Computed values

| crystal | symmetry | case | functional | remark | net magnetic moment μ [Bohr magnetons per atom] |
|---|---|---|---|---|---|
| V<sub>2</sub>SSe<sub>3</sub> | P3m1, no. 156 | in the Mo<sub>2</sub>SSe<sub>3</sub> lattice | vdW-DF-cx | - | 0.28 |
| Ba<sub>2</sub>CrReO<sub>6</sub> | Fm-3m, no. 225 | - | revTPSS | doubtful | 0.10 |
| Fe3CoPt3Ni5 | Pmmm | +1.5% shear strain between [001] and [100] | PBEsol | - | 1.25 |
| W<sub>2</sub>Co<sub>3</sub>P | P6<sub>3</sub>/mmc, no. 194 | - | PBE | - | 0.00 |
| Nb2MoWFe8 | P3m1 | on the lattice of Hf2MoWFe8 | PBEsol | doubtful | 0.25 |
| CsFe<sub>2</sub>Se<sub>3</sub> | Cmcm, no. 63 | - | PBEsol | not the ground state | 0.96 |
| CoPdNi<sub>2</sub> | C2/m, no. 12 | - | r2SCAN | - | 0.95 |
| PbMnO3 | P63/mmc | - | PBE | - | 0.60 |